Computed values

Calculations on a (010)-oriented orthorhombic Pb3SSe2 surface (Immm) (12.1 Å film) with DFT (r2SCAN) yield an ionisation energy of 4.6 eV. With DFT (LDA), we obtain for a (11-20)-oriented rhombohedral AsGa5N2P2 surface (R3m) (3.6 Å film) an ionisation energy of 5.8 eV. With DFT (r2SCAN), we obtain for the (001) surface of high-temperature clinoenstatite (MgSiO3) (C2/c) (4.9 Å film) an ionisation energy of 6.0 eV. With DFT (LDA), we obtain for a (10-10)-oriented w-aluminum nitride surface (8.1 Å film) an ionisation energy of 5.9 eV. As measured, AlN (P63mc) has an ionisation energy of 9.5 eV (air-exposed epitaxial film, unchanged after sputter and anneal, synchrotron ARUPS). Calculations on a sheet of lanthanum bismuth iodide LaBiI6 with DFT-PBE yield an ionisation energy of 6.7 eV. Calculations on a sheet of trigonal Ge2S5Sc2 (P-3m1) (1 layer) with DFT (LDA) yield an ionisation energy of 6.3 eV. With PBE+D3(BJ), we obtain for a sheet of monoclinic S4Se2W3 (Cm) (1 layer) (remark: doubtful) an ionisation energy of 5.7 eV. Calculations on a (010)-oriented monoclinic Al2As3B2Sb surface (Cm) (9.3 Å film) with hybrid DFT (HSE06) yield an ionisation energy of 5.3 eV.